When a neutral Te vacancy (site 1 of 5) in Ga7Te10 (R32) (34-atom cell, Ga-rich) is calculated with PBEsol+D3 (remark: doubtful: it includes the strain energy of another functional's geometry), the formation enthalpy is 2.4 eV.

We ran mBEEF on a Bi substitutional on Nb in NbPt2 (#71) (sublattice concentration 1/9) and found that its mean density of states in a window of roughly ±0.4 eV centred on EF is 0.573 states/eV per atom.

When Be substituting for Si in orthorhombic MgSiN2 (Pna21) (1 in 8) is calculated with r2SCAN, the total magnetic moment per cell is 2 μB and the max. atomic spin moment ms is 0.419 μB.

When the (110) surface of Co3Ga2 (#123) (d_slab = 4.0 Å) is calculated with PBEsol, the specific surface energy is 1.9 J/m2.

We ran r2SCAN on a neutral Zn monovacancy in IrZnGa4 (#140) (24-site supercell) and found that its mean density of states in a window of roughly ±0.4 eV centred on EF is 0.384 states/eV per atom.

We ran HISS on an Ag substitutional on Mg in SrMg2Cu2Sn2 (#166) (sublattice concentration 1/8) and found that its mean density of states in a window of roughly ±0.4 eV centred on EF is 0.153 states/eV per atom.

When CaInClBr2 (#63) is calculated with PET-OMAD-S (machine-learned potential), the ΔEf is -1.7 eV per atom.

We ran r2SCAN on Hf2TiPd4As4 (#1) and found that its a-axis lattice constant is 3.858 angstrom, its b-axis length is 6.493 angstrom and its cell length c is 7.663 angstrom.

We ran r2SCAN on the (10-10) surface of NiRhF6 (R-3) (5.7 Å film) and found that its average distance from each atom to its closest neighbor is 1.899 angstrom, its slab thickness d between the centres of the outermost atoms is 6.733 angstrom and its shortest nearest-neighbor distance is 1.826 angstrom.

We ran HSE06 on a neutral vanadium-on-Ru antisite in TaVMoRu (#99) (vs. pure elements, 32 atoms/cell) (remark: doubtful: it includes the strain energy of another functional's geometry) and found that its formation enthalpy is 1.0 eV.

We ran PBEsol on SnGe4C (#8) and found that its minimum optical phonon frequency ω_min at the Γ point (imaginary modes negative) is 48.67 cm-1.

We ran r2SCAN+D3(BJ) on the (101) surface of NbRh (#123) (d_slab = 11.4 Å) (remark: doubtful: the cells may differ in a second way, such as a distortion that only some of them made, so their differences needn't come from the stated change) and found that its specific surface energy is 2.8 J/m2.

We ran HSE06 on a Zr substitutional on vanadium in Nb2VW (#123) (sublattice concentration 1/8) (remark: not the ground state; doubtful) and found that its ΔE_sub is 0.5 eV.

When the (11-20) surface of Sc2In3N5 (#160) (d_slab = 7.0 Å) is calculated with PBEsol, the specific surface energy is 1.5 J/m2.

When a neutral native Sn interstitial in SiSn (#10) (Sn-rich limit, 24-atom supercell) is calculated with PBEsol, the formation enthalpy is 1.5 eV.

We ran r2SCAN on TaNbNi4Cu2 (Pmm2) and found that its mean density of states in a window of roughly ±0.4 eV centred on EF is 0.564 states/eV per atom and its NbNi2Cu–TaNi2Cu mixing energy (Pmmn endmembers as reference) is 0.115 meV per atom.

We ran r2SCAN+rVV10 on ZrNi5B2 (#71) (remark: doubtful: it includes the strain energy of another functional's geometry) and found that its ΔEf is -0.5 eV per atom.

We ran HSE06+D3(BJ) on InGa2TeSe2 (#156) and found that its calculated widest DOS gap near the Fermi level EF is 0.904 eV and its calculated energy gap between occupied and unoccupied states is 0.904 eV.

When a Fe substitutional on Ga in Ni2GaGeO6 (#146) (sublattice concentration 1/4) is calculated with PBEsol, the mean density of states in a window of roughly ±0.4 eV centred on EF is 0.347 states/eV per atom, the spin polarisation near the Fermi level is 30.24 %, the total magnetic moment per cell is 16.74 μB and the max. atomic spin moment ms is 3.750 μB.

We ran r2SCAN on the (100) surface of Zr2BN (#63) (d_slab = 8.3 Å) and found that its work function is 3.6 eV.

We ran MACE-MPA-0 (machine-learned potential) on Rh4InSn6 (I-42m) and found that its volume per atom is 21 Å3/atom.

We ran HISS on the (100) surface of IrCo7Ni2 (#12) (d_slab = 12.5 Å) (remark: doubtful: it includes the strain energy of another functional's geometry) and found that its specific surface energy is 2.2 J/m2.

We ran r2SCAN on Mo substituting for Nb (next to 1 C and 4 N) in AlNbCN (P3m1) (1 in 12) and found that its ΔE_sub is 1.3 eV.

We ran r2SCAN on a neutral native Al interstitial in SrMg2Au4Al (#166) (32-site supercell) and found that its mean density of states in a window of roughly ±0.4 eV centred on EF is 0.320 states/eV per atom.

When a neutral In vacancy (next to 1 In and 3 Te) in InGaSTe (Pm) (32-atom cell) is calculated with GAM, the max. atomic spin moment ms is 0.127 μB.

When RhAg8 (#139) is calculated with PBEsol, the bulk modulus K is 132 GPa.

We ran HSE06 on the (010) surface of Sr2IrGe (#38) (d_slab = 11.8 Å) (remark: doubtful: it includes the strain energy of another functional's geometry) and found that its specific surface energy is 0.8 J/m2.

When the (10-10) surface of NbMo6 (#148) (d_slab = 3.4 Å) is calculated with r2SCAN, the mean density of states in a window of roughly ±0.2 eV centred on EF is 1.221 states/eV per atom.

We ran PET-OMat-S (machine-learned potential) on the (001) surface of Co2Pt (#141) (d_slab = 21.9 Å) and found that its specific surface energy is 2.0 J/m2.

When a S substitutional on O (site 1 of 3) in gamma-Ti3O5 (#15) (sublattice concentration 1/20) is calculated with PBEsol, the ΔE_sub is 4.1 eV.

We ran LDA on a (110) surface slab of TiRu (thickness ≈ 9 Å, Fe substituted for the outermost Ti) and found that its mean density of states in a window of roughly ±0.2 eV centred on EF is 0.882 states/eV per atom, its spin polarisation near the Fermi level is -28.86 % and its max. atomic spin moment ms is 2.857 μB.

We ran HSE06+D3 on HfZrSnSe6 (#146) and found that its calculated band gap is 0.8 eV.